Simulation summary

Compound & Case & Theory & Remark & Infrared intensity (per cell, field normal to the surface) [km/mol] \\
\hline
α-cristobalite SiO2(101) with 4.9 single silanols per nm² & band of the C-C stretch of CH bonded to two C and Hf (the higher in wavenumber of 2 such; 4 modes per cell) at the reacting site after the step O-H* + HfCp2Me2 → O-Hf(C5H5)2Me* + CH4, 1.6 nm² cell & r²SCAN+rVV10 & not checked against measurements; the product may have lower forms & 1.0 \\